Simulation summary

Calculations on CuInTiS3 (Cmcm) with r2SCAN meta-GGA yield an imaginary part of the dielectric constant due to interband transitions at 3 eV of 8.2 and an imaginary part of the dielectric constant due to interband transitions at 5 eV of 8.4.